First-principles data

When a native In interstitial in InGaZnO4 (P2/m, #10) (row-type Ga/Zn order, net charge +3, at the In position surrounded by 6 O between 2.17 and 2.23 Å away) is calculated with DFT (r2SCAN) (remark: such values missed their lab check), the mean initial-state O 1s binding energy shift of 2 atoms at 2.1 Å from the defect centre, relative to the pristine crystal is 1.36 eV, the mean initial-state O 1s binding energy shift of 2 atoms at 2.3 Å from the defect centre, relative to the pristine crystal is 1.01 eV, the mean initial-state O 1s binding energy shift of 2 atoms at 2.4 Å from the defect centre, relative to the pristine crystal is 1.00 eV, the mean initial-state O 1s binding energy shift of 2 atoms at 3.2 Å from the defect centre, relative to the pristine crystal is 1.38 eV, the mean initial-state O 1s binding energy shift of 2 atoms at 4.7 Å from the defect centre, relative to the pristine crystal is 1.13 eV and the mean initial-state O 1s binding energy shift of 2 atoms at 4.8 Å from the defect centre, relative to the pristine crystal is 1.08 eV.